Simulation summary

a shorted capacitor of tetragonal (P4mm) PbTiO3 (001) between SrO-ended SrRuO3(001) electrodes, 17 cation planes thick, ending in TiO2, cubic perovskite SrRuO3 strained to fit the film, abrupt single-domain model, with Al in place of all the outermost cations at its top interface, polarized toward the top interface, reached by spontaneous reversal from the opposite polarity, planes counted from the interface that the polarization points away from / r2SCAN+rVV10 (remark: not checked against measurements) / out-of-plane polar cation–anion displacement in cation layer 13: 0.29 Å / out-of-plane polar cation–anion displacement in cation layer 14: 0.37 Å / out-of-plane polar cation–anion displacement in cation layer 15: 0.29 Å / out-of-plane polar cation–anion displacement in cation layer 16: 0.33 Å / out-of-plane polar cation–anion displacement in cation layer 17: 0.04 Å